Within DFT-PBEsol, the (100) C15 ZrV2 surface [Fd-3m] is found to have a surface energy σ of 2.28 J m-2.
nickel palladium oxide (NiPd4O5) [Ama2] (temperature: 300) was studied in Boltzmann equation in PET-OMat, on a structure that the potential relaxed and DFT didn't, where its isotropic average of the lattice thermal conductivity κl at room temperature from MLP-based BTE calculations equals 42.68 W m-1 K-1, its largest principal value of the lattice thermal conductivity tensor at room temperature (machine learning interatomic potential, phonon BTE) equals 47.64 W m-1 K-1, its smallest eigenvalue of κ_lat (ML potential, phonon BTE, T = 300 K) equals 35.83 W m-1 K-1, its MLIP-based Boltzmann-transport lattice thermal conductivity anisotropy (highest/lowest direction) at room temperature equals 1.33, its isotropic average of κl at room temperature in the absence of isotopic disorder (MLFF-based Boltzmann transport calculation) equals 47.26 W m-1 K-1 and its average fractional linewidth Γ/ω at room temperature from the phonon BTE with an ML potential equals 0.44 %.
the (12-32) intermetallic W5Mo surface [P-3m1] was studied in r²SCAN+rVV10, where its surface energy σ equals 4.00 J m-2.
Within r²SCAN+rVV10, Sc2Ge2Se5 [P-3m1] is found to have an atomic volume of 23.3 Å³/atom.